Simulation summary

| crystal | symmetry | case | functional | remark | result |
|---|---|---|---|---|---|
| CuFeSb | P4/nmm | (100) surface, 3.8 Å film | DFT (r2SCAN) | - | surface energy σ 0.9 J m⁻² |
| HfZrTi₂N₄ | P4mm, No. 99 | - | DFT (PBEsol) | - | electronic density of states near the Fermi level (within about 0.2 eV) 0.387 states/eV per atom; VRH shear modulus G 173.7 GPa; Young's modulus (Voigt–Reuss–Hill average) 429.9 GPa; elastic stiffness constant C11 503.4 GPa; elastic stiffness constant C12 225.2 GPa; elastic stiffness constant C13 106.7 GPa |
| K2AlF6 | - | (10-10) film, about 10 Å thick (on the ordered crystal's own axes), with Cs for the outermost K | hybrid DFT (HSE06) | - | work function 7.7 eV |
| antiperovskite Ba3SnO | Pm-3m | Te substituting for Sn, 1 in 7 | DFT (PBEsol) | - | substitution energy -1.1 eV |
| CuMoO4-III | P-1 | Al substituting for Cu, 1 in 4 | r²SCAN+D3(BJ)-ATM | not the ground state | total spin magnetic moment of the cell 2 μB; largest atomic spin magnetic moment 0.557 μB |
| ZnSb₂Te | R3m, No. 160 | I atom occupying a Te lattice site (I_Te), site fraction 1/7 | r²SCAN+D4 | - | substitution energy 0.1 eV |
| ZrTiSe₄ | C2/m, No. 12 | neutral Ti on the Zr site (Ti_Zr), periodic cell with 36 atoms | r²SCAN+D3(BJ) | doubtful: the average over energy may be far from the value at the Fermi level itself, and can even change the other way | electronic density of states near the Fermi level (within about 0.4 eV) 0.195 states/eV per atom |
| TlCdInBr6 | P312 | - | DFT (PBEsol) | - | B0 18 GPa |